Simulation summary

* Ge(100)-(2×1):H (one H on each dimer atom) with 1.6 H per nm² replaced by F, reaction H(surface) + HF(g) → F(surface) + H2(g), 1.28 nm² slab cell: (RPA+rSE)@PBEsol//r2SCAN+rVV10 (remark: r2SCAN+rVV10 missed its lab check on metals) avg. reaction energy, zero to current coverage -0.59 eV